Computed values

| crystal | space group | method | calculated band gap [eV] |
|---|---|---|---|
| tetragonal BaGdFe2O5 | P4/mmm | DFT-r2SCAN | 0.56 |
| LiCa4Sb3O | I4/mcm | DFT-HSE06 | 0.58 |
| T′-lanthanum cuprate | - | DFT-r2SCAN | 0.22 |
| tetragonal Ba2Co2O5 | P4/mmm | DFT-r2SCAN | 0.00 |
| orthorhombic Li2MgF4 | Imma | DFT-r2SCAN | 8.45 |
| tetragonal MnNiAl | I4mm | DFT-r2SCAN | 0.00 |
| tetragonal SrZn(CO3)2 | P-42_1m | DFT-r2SCAN | 4.23 |